According to MACE-MPA-0 (machine-learned potential), BaBi2 in #11 (remark: without LO-TO splitting) has a highest optical phonon frequency at Γ of 100 cm-1.
According to PET-OMAD-S (machine-learned potential), Sc8B2N2Se3S in #12 (remark: without LO-TO splitting) has a highest optical phonon frequency at Γ of 551 cm-1.
At the MACE-MPA-0+D3(BJ) (machine-learned potential) level, CdHgZn4Se6 in #156 (remark: without LO-TO splitting) shows a highest optical phonon frequency at Γ of 229 cm-1.
At the PET-OMat-S (machine-learned potential) level, Ag2Cu2CrTe4 in #12 (remark: without LO-TO splitting) shows a highest optical phonon frequency at Γ of 190 cm-1.
At the HSE06 level, RbKZnTe in #216 (remark: without LO-TO splitting) shows a highest optical phonon frequency at Γ of 98 cm-1.
At the PBEsol level, CaN6 in #11 (remark: without LO-TO splitting) shows a highest optical phonon frequency at Γ of 2311 cm-1.
At the PBEsol level, Zr2WAl in #123 (remark: without LO-TO splitting) shows a highest optical phonon frequency at Γ of 276 cm-1.
At the MACE-MPA-0 (machine-learned potential) level, U3Si2B2 in #139 (remark: without LO-TO splitting) shows a highest optical phonon frequency at Γ of 670 cm-1.
At the BLYP level, CsClF2 in #194 (remark: without LO-TO splitting) shows a highest optical phonon frequency at Γ of 541 cm-1.
At the MACE-MPA-0 (machine-learned potential) level, Ta3Cu4 in #139 (remark: without LO-TO splitting) shows a highest optical phonon frequency at Γ of 202 cm-1.
At the EAM (force field) level, FeCo3Au3 in #160 (remark: without LO-TO splitting) shows a highest optical phonon frequency at Γ of 252 cm-1.
According to rev-vdW-DF2, HfW2Se8 in #164 (remark: without LO-TO splitting) has a highest optical phonon frequency at Γ of 329 cm-1.